Calculated properties

At the LDA on r²SCAN+rVV10 geometries level, an unsupported 8-cation-layer HfO2 (100) slab cleaved from the tetragonal P42/nmc phase (planes indexed using lattice constants 3.6, 3.6, 5.2 Å, after adsorption of 3 H2O on each face of the 37 Å² cell) (remark: not checked against measurements; it may have no barrier to the lower form; only metastable) shows an energy relative to the bulk monoclinic (P21/c) phase and free H2O at 0 K of -39.8 meV per cation.
At the LDA on r²SCAN+rVV10 geometries level, an unsupported 5-cation-layer Hf0.5Zr0.5O2 (101) slab cleaved from the tetragonal P42/nmc phase (Miller indices referred to a 3.6 × 3.6 × 5.2 Å cell, alternating Hf and Zr planes, 6 H2O adsorbed per 45 Å² cell on each surface) (remark: not checked against measurements) shows an energy relative to the bulk monoclinic (P21/c) phase and free H2O at 0 K of -326.4 meV per cation and an energy of the crystal that it was cut from relative to the bulk monoclinic (P21/c) phase of 84.7 meV per cation.
According to LDA on r²SCAN+rVV10 geometries, an unsupported (111) nanosheet comprising 5 cationic layers of orthorhombic Pbcn-ZrO2 (planes indexed using lattice constants 5.0, 5.6, 5.2 Å, after adsorption of 2 H2O on each face of the 48 Å² cell) (remark: not checked against measurements; the Pbcn crystal isn't quite a minimum; it may have no barrier to the lower form; only metastable) has an energy relative to the bulk monoclinic (P21/c) phase and free H2O at 0 K of 229.0 meV per cation.